Simulation summary

Mg₄PTe₂Br in Pmm2 by PET-MAD-S 1.6 (machine-learned potential) -> formation enthalpy -1.02 eV per atom
Sr₂CaF₆ in Immm, at 15 GPa by PBEsol -> maximum distance from F to its first-shell neighbors 2.870 Å, volume change -13.15 %
TaAl in P4/mmm by PET-OMat-S (machine-learned potential) -> average volume per atom 16.8 Å³/atom
Zn₂SeTe in P3m1, +3% biaxial strain in the (0001) plane by Stillinger-Weber (force field) -> ΔE vs. the undeformed cell 18.75 meV per atom, mean biaxial stress (tension positive) 3.598 GPa